| crystal | case | functional | remark | result |
|---|---|---|---|---|
| otherwise H-covered Si(001)-2×1 | band of the antisymmetric deformation of GeH3 bonded to Ge (4 modes per cell) at the reacting site after the step Ge2H6(g) → GeH3* + GeH3* (at the two atoms of one dimer (bare Ge and bare Ge)), 2.4 nm² cell | r2SCAN+rVV10 | the product may have lower forms | ω_harm (lowest mode of the band) 873 cm⁻¹; upper end of the band's harmonic frequency range 877 cm⁻¹ |
| α-cristobalite SiO2(101) with 4.9 single silanols per nm² | band of the Si-H stretch of SiH3 bonded to O (the higher in wavenumber of 2 such; 2 modes per cell) at the reacting site before the step O-SiH3* + H2O → O-SiH2(OH)* + H2 (earlier: SiH3(NiPr2) binds at O-H and loses NiPr2 as HNiPr2), 1.6 nm² cell | r2SCAN+rVV10 | such values missed their lab check in r2SCAN+rVV10 | ω_harm (lowest mode of the band) 2234 cm⁻¹; upper end of the band's harmonic frequency range 2248 cm⁻¹; harmonic vibrational frequency for an electric field normal to the surface 2235 cm⁻¹; ω_harm (E ∥ surface) 2244 cm⁻¹ |
| β-Si3N4(0001) surface terminated with 6.0 NH2 and 6.0 NH per nm² | band of the umbrella of CH3 bonded to C (mixed with the wag of CH2 bonded to C and N; 4 modes per cell) at the reacting site after the step N-H* + Hf(NEtMe)4 → N-Hf(NEtMe)3* + HNEtMe, cell area 1.5 nm² | r2SCAN+rVV10 | such values missed their lab check in r2SCAN+rVV10; the product may have lower forms | ω_harm (lowest mode of the band) 1365 cm⁻¹; upper end of the band's harmonic frequency range 1378 cm⁻¹ |
| clean Ge(001)-2×1 | band of the antisymmetric deformation of SiH3 bonded to Si (2 modes per cell) at the reacting site after the step Si2H6(g) → Si2H5* + H* (at neighbouring atoms of two dimers in one row (bare Ge and bare Ge)), 2.6 nm² cell | r2SCAN+rVV10 | the product may have lower forms | ω_harm (lowest mode of the band) 927 cm⁻¹; upper end of the band's harmonic frequency range 931 cm⁻¹ |